Calculated properties

At the RPBE//rev-vdW-DF2 level, the reaction CH3C(CH)CHC(CH)CH3* + O* → CH3C(C)CHC(CH)CH3* + OH* on Ru(10-15) (remark: not checked against measurements) shows a reaction energy (each species adsorbed separately) of 0.05 eV. According to rev-vdW-DF2, CH2CCH2(a) → CH2CCH(a) + H(a) on the Mo(111) facet (remark: not checked against measurements) has a reaction energy (each species adsorbed separately) of -0.79 eV.